Calculated properties

r2SCAN run on c-BN, nitrogen vacancies, charge state +1 (remark: a lower structure may have been missed; this charge state may not be the stable one) finished: distance from the vacant site to B (the 4 nearest B) = 1.66 Å